According to r2SCAN+rVV10, SrLaTeSe (space group R3m) has an interband ε2 (0.5 eV) of 7.2, an interband ε2 (0.75 eV) of 10, an interband ε2 (1 eV) of 3.3, an interband ε2 (1.25 eV) of 1.7, an interband ε2 (1.5 eV) of 1.6 and an interband ε2 (2 eV) of 1.4.
According to r²SCAN, Mg5Pt6Sn (space group Cmmm) has an electrons per atom (filled shells, Pt 5d) of 9.3, a band centre from the Fermi level (filled shells, Pt 5d) of -3.61 eV, an electrons per atom (filled shells, Sn 5s) of 1.5, a band centre from the Fermi level (filled shells, Sn 5s) of -8.64 eV, an electrons per atom (filled shells, Sn 5p) of 3.1 and a band centre from the Fermi level (filled shells, Sn 5p) of -4.71 eV.
According to r²SCAN, Y3CaS4 (space group I4/mmm) has a states at the Fermi level per eV per atom of its element (Ca 3d) of 0.23, a states at the Fermi level per eV per atom of its element (Y 4d) of 0.70 and a states at the Fermi level per eV per atom of its element (S 3p) of 0.058.
At the r²SCAN level, Sc6PTe5 (space group C2/m) shows a mean Bader charge (Sc) of 1.54 e, a mean Bader charge (P) of -2.38 e and a mean Bader charge (Te) of -1.38 e.
According to r2SCAN+rVV10, OsRbCl6 (space group R-3m) has a cohesive energy with spin-orbit coupling of 3.24 eV/atom.
According to r²SCAN, SnZn3Pt4Sr2 (space group P-4m2) has a bulk modulus of 100 GPa.
According to r2SCAN+U+rVV10, TiCu2KCl8 (space group P-1) has a formation energy of -1.4 eV per atom.
At the r2SCAN+rVV10 level, InLiTeSe (space group I212121) shows a hole mass (along a) of 0.76 m_e, a hole mass (along b) of 0.83 m_e and a hole mass (along c) of 0.97 m_e.
At the r2SCAN+U level, CoZnAg2F6 (space group P21/c) shows a formation energy of -2.0 eV per atom.
According to r²SCAN, Zn3Pt2Pd (space group P4/mmm) has a mean Bader basin volume (Pd) of 16.5 Å³, a mean Bader basin volume (Pt) of 18.3 Å³ and a mean Bader basin volume (Zn) of 10.4 Å³.
At the r2SCAN+U level, Np6BaF25 (space group R-3m) shows a sizes of spin moments (with spin-orbit coupling, Np) of 2.64 μB and a net spin moment (with spin-orbit coupling) of 18.17 μB per formula unit.
According to r2SCAN+rVV10, BiSn2In (space group Pmmn) has an interband ε2 (0.5 eV) of 158, an interband ε2 (0.75 eV) of 79, an interband ε2 (1 eV) of 50, an interband ε2 (1.25 eV) of 47, an interband ε2 (1.5 eV) of 52 and an interband ε2 (2 eV) of 29.
At the r2SCAN+rVV10 level, CuLaTe2 (space group P2/m) shows a mean Bader basin volume (La) of 23.0 Å³, a mean Bader basin volume (Cu) of 16.5 Å³ and a mean Bader basin volume (Te) of 40.6 Å³.
According to r²SCAN, In6Au12Ag (space group P-1) has a mean Bader charge (Ag) of 0.25 e, a mean Bader charge (Au) of -0.40 e and a mean Bader charge (In) of 0.75 e.
According to r2SCAN shifted to the HSE06 gap, CuY3SiSe7 (space group P63) has a calculated onset above band gap of 0.48 eV, an onset of direct absorption at 10 per μm of 3.32 eV, a direct absorption at 589 nm of 0.00 per μm and an efficiency of an ideal solar cell 0.5 μm thick by direct absorption of 5.4 %.
According to r²SCAN, the 119Sn Mössbauer spectrum of VSnCaF6 (space group P-31c) has an isomer shift against CaSnO3 or SnO2 (Sn) of 4.58 mm/s, a quadrupole splitting (Sn) of -0.03 mm/s, a field gradient Vzz (Sn) of 0.37 ×10²¹ V/m² and a field gradient's asymmetry (Sn) of 0.00.
According to r2SCAN+SOC, Ba3H2As4O14 (space group C2/c) has a valence spin splitting of 0.00 meV, a valence spin splitting coefficient α of 0.00 eV Å, a conduction spin splitting of 0.00 meV and a conduction spin splitting coefficient α of 0.00 eV Å.
At the r²SCAN level, Lu5As2O10Cl (space group C2/m) shows a formation energy of -3.1 eV per atom.
According to r²SCAN, AuPt2Fe (space group R-3m) has a volume of 15 Å³ per atom.
According to r²SCAN, Pt3NiB2 (space group C2/m) has a nearest neighbours (Ni–B) of 2.03 Å and a nearest neighbours (Pt–B) of 2.19 Å.
According to r²SCAN, RhBa3C4 (space group C2/m) (remark: metallic, and in good metals electrons carry most of the heat) has a bulk over shear modulus of 2.77, a longitudinal sound speed of 3.58 km/s, a transverse sound speed of 1.76 km/s, a mean sound speed of 1.98 km/s, a Debye temperature of 211 K and a minimum lattice thermal conductivity of 0.51 W/(m K).
At the r2SCAN+rVV10 level, Mg(ClO4)2·2H2O (space group C2/m) shows a mean Bader basin volume (Mg) of 4.6 Å³, a mean Bader basin volume (H) of 2.2 Å³, a mean Bader basin volume (Cl) of 5.2 Å³ and a mean Bader basin volume (O) of 15.7 Å³.
According to r²SCAN, Fr2Am3O6 (space group C2/m) has a sizes of spin moments (with spin-orbit coupling, Am) of 5.00 μB and a net spin moment (with spin-orbit coupling) of 16.49 μB per formula unit.
According to r2SCAN+rVV10, the 121Sb Mössbauer spectrum of Li2Sb4S7 (space group P-1) has a mean isomer shift against InSb of -5.67 mm/s.